transition-state theory on r²SCAN+rVV10 gives the reaction Ru(acac)2(CO)2 → Ru(acac)2(CO)* + CO* (Ru(acac)2(CO)2 = bis(acetylacetonato)dicarbonylruthenium) at a full inhibitor layer of aniline (bound by aniline → C6H6N* + ½ H2; 1.9 per nm²), less one molecule per cell, on clean Ru(0001) (1.57 nm² cell, gas at 10 Pa) (remark: not checked against measurements; with estimated vibrations) a log10 of the net rate per site in s⁻¹ at 150 °C, ignoring competing reactions of 4.1, a log10 of the net rate per site in s⁻¹ at 250 °C, ignoring competing reactions of 3.9 and a log10 of the net rate per site in s⁻¹ at 350 °C, ignoring competing reactions of 3.6.
HSE06 (partly with r²SCAN force constants) + T-matrix and Boltzmann transport gives F on O's site in α-Al2O3 (R-3c) (charge +1, no free-carrier scattering, 1e20 defects/cm³) (remark: the same calculation in r2SCAN missed its lab check on dopants that give free carriers) an average phonon-defect scattering rate at 2 THz due to the mass difference only of 0.00087 ns⁻¹, an average phonon-defect scattering rate at 3 THz due to the mass difference only of 0.0045 ns⁻¹, an average phonon-defect scattering rate at 4 THz due to the mass difference only of 0.014 ns⁻¹, an average phonon-defect scattering rate at 6 THz due to the mass difference only of 0.082 ns⁻¹, an average phonon-defect scattering rate at 8 THz due to the mass difference only of 0.21 ns⁻¹ and an average phonon-defect scattering rate at 12 THz due to the mass difference only of 5.6 ns⁻¹.
harmonic transition-state theory on r²SCAN+rVV10//rev-vdW-DF2 predicts that the reaction CH2C(O)CHCC* → CH2CCHCC* + O* on Sc/Si-terminated ScSi(010) (axes c < a < b) (remark: the same calculation in rev-vdW-DF2 missed its lab check on barriers; the program warned about an electronic state) has a log10(k_rev/s⁻¹) at 300 °C, per site at unit coverages of 0.9.
HSE06 on r²SCAN+rVV10 geometries gives Al_Hf–V_O pair at the 180° (100) DW in polar o-phase HfO2 (Pca2_1) (with the tetragonal pattern reversed and the polar layers in register, charge +1, defect at (0, 0, 0) and (0.25, -0.25, 0.25) of the non-polar parent's cell, 3-fold O site, one defect per 51 Å² of wall) (remark: not checked against measurements; the defect changes its form as the wall passes; a layer can be half reversed, so the wall's places are only nominal; the wall slides freely from some places; the wall is held partway through a step, so it depends on the defects' spacing; uncorrected for its images' field, which can attract the wall) a defect–domain-wall binding energy (positive = attractive) of 1.139 eV.
r2SCAN predicts that the N_i defect in tetragonal HfO2 (P4_2/nmc) (remark: this charge state isn't settled) has a nearest-neighbour N–O distance, charge state +5 of 1.25 Å, a nearest-neighbour N–O distance, charge state +3 of 1.38 Å, a nearest-neighbour N–O distance, charge state 0 of 1.35 Å, a nearest-neighbour N–O distance, charge state -1 of 1.46 Å and a nearest-neighbour N–O distance, charge state -2 of 1.46 Å.
r²SCAN-D4//ωB97X-D3(BJ) gives the reaction Ni(CO)3(N2)(g) + e⁻ → Ni(CO)2(N2)⁻(g) + CO⁺(g) + e⁻ (remark: not checked against measurements; the double hybrid and the other functionals disagree) a thermochemical reaction threshold ΔE(0 K) of 13.88 eV.
rev-vdW-DF2 with spin-orbit coupling gives an R-type MoSe2 homobilayer with AbA BcB stacking (at -4% biaxial strain, sites lettered from the bottom, anions in capitals) (remark: not checked against measurements) a calculated band gap of 1.01 eV.
DD-r²SCAN gives the O_C defect in 4H-SiC (P6_3mc) (on the hexagonal site of C, net spin 0 μB at charge +2 and 1 μB at charge +1) a trap level Et − Ev (2+/+) of 2.22 eV and a trap depth Ec − Et (2+/+) of 1.28 eV.
r2SCAN predicts that Au impurity at the coincidence interface of (111)-oriented Cu and (0001)-oriented Ru (substituting on the most open Cu site, one solute atom per 0.72 nm², matched at 13:12 surface cells, rotated by 16.1°, Ru strained by -2.7% and -2.7%) (remark: not checked against measurements; an idealized interface, with no sites tried inside the Ru) has a solute segregation energy, referenced to a substitutional site in bulk Cu (negative values favour segregation) of 0.08 eV.
HSE06 predicts that the Cd_Si defect in diamond cubic Si (Fd-3m) (charge +1, spin 3/2, about Td symmetry, nucleus: Si with 4 Si at 2.35 to 2.36 Å, 5.97 Å from the atom with the most spin, mean of 12 alike) (remark: the isotropic part lacks core polarization) has a smallest-magnitude principal value of the ²⁹Si hyperfine tensor of -2.64 MHz, an intermediate-magnitude principal value of the ²⁹Si hyperfine tensor of -2.73 MHz and a ²⁹Si A-tensor eigenvalue of greatest magnitude of -7.91 MHz.
r2SCAN predicts that a Ga atom (bonded to 4 O; 2.99 Å from the defect) at an O vacancy holding one H (charge +1; as H on metal; the missing O was bonded to 1 In, 2 Ga and 1 Zn; nearest metals Zn at 1.9 Å, In at 2.0 Å, Ga at 2.4 Å, Ga at 2.9 Å and Ga at 3.2 Å) in amorphous oxide with a metal composition of In:Ga:Zn = 1:2:1 (remark: such values missed their lab check; a learned potential made the glass; includes a lasting rearrangement of the glass) has a ⁷¹Ga quadrupolar coupling constant C_Q of 13.1 MHz and a η (EFG) of 0.81.
r2SCAN predicts that a Zn atom (bonded to 4 O at 1.86 to 2.00 Å) in amorphous oxide with a metal composition of In:Ga:Zn = 2:1:1 (defect-free, quenched sample 4) (remark: such values missed their lab check; a learned potential made the glass) has a zinc-67 quadrupolar coupling C_Q of -23.8 MHz and a η (EFG) of 0.89.